First-principles data

FeGeF6 (P-1); r²SCAN+U; rms displacement u_rms of Fe along [100] at T = 298 K 0.098 Å; root mean square displacement (RMSD) of Fe along the crystallographic b axis at 298 K 0.096 Å; square root of the c-axis mean-square displacement (MSD) of Fe at 298 K 0.091 Å; rms displacement u_rms of Ge along [100] at T = 298 K 0.090 Å; root mean square displacement (RMSD) of Ge along the crystallographic b axis at 298 K 0.089 Å; square root of the c-axis mean-square displacement (MSD) of Ge at 298 K 0.084 Å
Ca₃Se₄Sr (Cmmm, No. 65); r²SCAN+rVV10; rms displacement u_rms of Sr along [100] at T = 298 K 0.091 Å; root mean square displacement (RMSD) of Sr along the crystallographic b axis at 298 K 0.091 Å; square root of the c-axis mean-square displacement (MSD) of Sr at 298 K 0.088 Å; rms displacement u_rms of Ca along [100] at T = 298 K 0.096 Å; root mean square displacement (RMSD) of Ca along the crystallographic b axis at 298 K 0.097 Å; square root of the c-axis mean-square displacement (MSD) of Ca at 298 K 0.096 Å